## CsMnIn2Br5 (I4/mcm)
r²SCAN+U+rVV10 results
electron mass (in the ab plane): 0.71 m_e
electron mass (along c): 1.9 m_e

## MgO8Pu2 (C2/m)
DFT (r2SCAN) results
electron mass (at 12° from a): 2.7 m_e
electron mass (along b): 2.7 m_e
electron mass (at 12° from the normal to the ab plane): 3.8 m_e

## Br6KSb (P42/m)
r²SCAN+rVV10 results
electron mass (in the ab plane): 1.0 m_e
electron mass (along c): 0.75 m_e

## SrMoON2 (P21/c)
DFT (r2SCAN) results
electron mass (at 3° from c): 0.58 m_e
electron mass (at 3° from the normal to the bc plane): 0.64 m_e
electron mass (along b): 17 m_e

## orthorhombic iron ditelluride
DFT (r2SCAN) results
electron mass (along b): 1.2 m_e
electron mass (along a): 1.4 m_e
electron mass (along c): 1.8 m_e

## F6LiMnSc (P-31c)
r²SCAN+U results
electron mass (in the ab plane): 11 m_e
electron mass (along c): 24 m_e

## Ge2O9Sr3Ti (P-3m1)
DFT (r2SCAN) results
electron mass (in the ab plane): 0.82 m_e
electron mass (along c): 1.1 m_e

## C12H15N7O2 (P21/m)
r²SCAN+rVV10 results
electron mass (along b): 6.2 m_e
electron mass (at 4° from a): 13 m_e
electron mass (at 4° from the normal to the ab plane): 42 m_e

## MnO6WZn2 (R3)
r²SCAN+U results
electron mass (in the ab plane): 1.3 m_e

## C11H7ClFN3O (Cc)
r²SCAN+rVV10 results
electron mass (along b): 3.9 m_e
electron mass (at 8° from [10−1]): 17 m_e
electron mass (at 5° from [101]): 29 m_e

## Mg2O8PaPu (Cmmm)
DFT (r2SCAN) results
electron mass (along c): 4.6 m_e
electron mass (along b): 30 m_e
electron mass (along a): 31 m_e

## Ag2CoCuO4 (P2/m)
r²SCAN+U results
electron mass (at 4° from the normal to the bc plane): 0.36 m_e
electron mass (along b): 1.0 m_e
electron mass (at 4° from c): 1.6 m_e

## Ba2HfS3Se (Immm)
r²SCAN+rVV10 results
electron mass (along a): 0.17 m_e
electron mass (along b): 0.19 m_e

## Y3MoO7 (C2221)
r²SCAN+U results
electron mass (along c): 0.80 m_e
electron mass (along b): 1.4 m_e
electron mass (along a): 1.9 m_e

## CdPb4Te5 (I4/mmm)
r²SCAN+rVV10 results
electron mass (in the ab plane): 0.33 m_e
electron mass (along c): 0.095 m_e

## CsK2Au3P2 (R-3m)
r²SCAN+rVV10 results
electron mass (in the ab plane): 0.24 m_e
electron mass (along c): 0.46 m_e